Within SevenNet-0 (machine-learned potential), the (1 1 0) face of WFe<sub>2</sub>Al (P4/mmm, no. 123) (4.0 Å film) is found to have a surface energy γ of 2.11 J/m². Pb4SSeTe2(010) surface (Cm, No. 8) (11.0 Å slab) was studied in r2SCAN meta-GGA (remark: doubtful: it includes the strain energy of another functional's geometry), where its surface energy γ equals 0.37 J/m². The (100) surface of Cs2CuAuCl2Br4 (I4/mmm) (11.2 Å film) was studied in HSE06 hybrid DFT, where its surface energy γ equals 0.09 J/m². The (100) surface of ZrNi2Si2 (I4/mmm) (5.6 Å film) was studied in r2SCAN meta-GGA, where its surface energy γ equals 2.40 J/m². The (1 0 0) face of HfVGe (P4/nmm, no. 129) (11.0 Å film) was studied in vdW-DF3-opt1 (remark: doubtful: it includes the strain energy of another functional's geometry), where its surface energy γ equals 2.67 J/m². Within MS0, the (1 0 0) face of BeZn<sub>2</sub>Te<sub>3</sub> (Imm2, no. 44) (8.4 Å film) (remark: doubtful: it includes the strain energy of another functional's geometry) is found to have a surface energy γ of 0.33 J/m². The (10-11) face of Cr<sub>8</sub>Ru<sub>5</sub> (R-3m, no. 166) (11.8 Å film) was studied in r2SCAN meta-GGA, where its surface energy γ equals 3.10 J/m². Within r2SCAN+SOC, the (1 0 1) face of Hf<sub>2</sub>Ti<sub>4</sub>In<sub>2</sub>C (I4/mmm, no. 139) (4.9 Å film) (remark: doubtful: it includes the strain energy of another functional's geometry) is found to have a surface energy γ of 1.69 J/m². Within DFT (PBEsol), the (0 0 1) face of PtNiSi (P4/nmm, no. 129) (12.0 Å film) is found to have a surface energy γ of 1.95 J/m². The (11-20) face of Nb<sub>2</sub>VWC<sub>3</sub> (R3m, no. 160) (4.6 Å film) was studied in HSE06 hybrid DFT (remark: doubtful: it includes the strain energy of another functional's geometry), where its surface energy γ equals 3.08 J/m². The (10-10) face of CoCuSn<sub>2</sub> (P-3m1, no. 164) (3.4 Å film) was studied in r2SCAN meta-GGA, where its surface energy γ equals 0.92 J/m². The (1 1 0) face of MgTaIrZn (F-43m, no. 216) (8.9 Å film) was studied in MACE-MPA-0 (machine-learned potential), where its surface energy γ equals 1.50 J/m².